Simulation summary

Compound & Symmetry & System & Functional & Remark & Surface energy σ [J/m²] \\
\hline
(10-10)-oriented Zr3Rh2NiGa3 surface & P-62m & film thickness 12.3 Å & GGA-PBEsol & - & 2.19 \\
MgHg2S3 & Cmc21 & (100) surface, 18.4 Å film & rev-vdW-DF2 & doubtful: it includes the strain energy of another functional's geometry & 0.31 \\
(001)-oriented SrTcO3 surface & C2/m & film thickness 12.3 Å & GGA-PBEsol & - & 1.08 \\
(010)-oriented Ba3SiI2 surface & Fddd & film thickness 6.9 Å & r²SCAN & - & 0.29 \\
(100)-oriented NpAs2 surface & P4/nmm & film thickness 7.8 Å & PBEsol+SOC & - & 1.46 \\
(100)-oriented Y4CuIn surface & P21/m & film thickness 10.4 Å & HSE & doubtful: it includes the strain energy of another functional's geometry & 1.07 \\
Pb5Se2Te3 & Immm & (100) surface, 6.7 Å film & GGA-PBEsol & doubtful: the cells may differ in a second way, such as a distortion that only some of them made, so their differences needn't come from the stated change & 0.48 \\
(100)-oriented LiAg3Cl4 surface & I-42m & film thickness 14.5 Å & r²SCAN+D4+SOC & doubtful: it includes the strain energy of another functional's geometry & 0.39 \\